DFT results

[r²SCAN] a-InGaZnO₄ at a low density of 5.53 g/cm³, O atom (bonded to 1 In, 1 Ga and 2 Zn; 3.14 Å from the defect) at an O vacancy holding one H (charge -1; as H on metal; the missing O was bonded to 2 In and 1 Zn; nearest metals Zn at 1.7 Å, In at 1.7 Å, In at 2.3 Å, Zn at 3.2 Å and In at 3.3 Å) (remark: not checked against measurements; a learned potential made the glass; metals trap two of the electrons, and in HSE06 such forms are almost never as stable as charge +1; without the cell's charged background, about 0.2 eV higher per unit of positive charge; with the core hole its sign may differ): initial-state O 1s binding-energy shift (relative to its element's mean in the defect-free film) = 0.08 eV, initial-state O 1s binding-energy shift (relative to the same atom without the defect) = -0.12 eV